Calculated properties

| crystal | symmetry | method | hole mass (harmonic mean over directions) [m_e] |
|---|---|---|---|
| Mg2CdZnSe4 | Cm, monoclinic | rSCAN | 0.390 |